* V_O–2H complex near the o-Hf0.5Zr0.5O2(100)/a-SiO2 interface, depth in a-SiO2 = 0.6 Å, relative to interface 1: HISS (remark: one site in one model; includes a wider rearrangement of the stack; the passivant doesn't stay bonded at the defect; not checked against measurements) passivation energy ΔE_pass relative to gas-phase H2 (negative = exothermic), EF at midgap of orthorhombic Hf0.5Zr0.5O2 -0.78 eV